{"formula": "Cr2V3", "sg": "I4/mmm", "case": "(110) facet", "xc": "r²SCAN", "work function [eV]": 4.67}
{"formula": "Sn4Ga8Mg4AsN15", "sg": "Cm", "case": "(010) facet", "xc": "r²SCAN", "work function [eV]": 5.21}